First-principles data

c-silicon, substitutional Sb adjacent to the vacancy, charge -2, spin 1/2, about D3d symmetry, nucleus: Si with 4 Si at 2.36 to 2.38 Å, 3.95 Å from the atom with the most spin, mean of 6 alike by HSE06 (remark: probably depends on the cell's size; sensitive to the k-mesh; rough, as it's sensitive to the k-mesh; the isotropic part lacks core polarization) → ²⁹Si principal hyperfine coupling constant (smallest in magnitude) -6.65 MHz, intermediate-magnitude principal value of the ²⁹Si hyperfine tensor -7.15 MHz, largest-magnitude principal component of A(²⁹Si) -10.7 MHz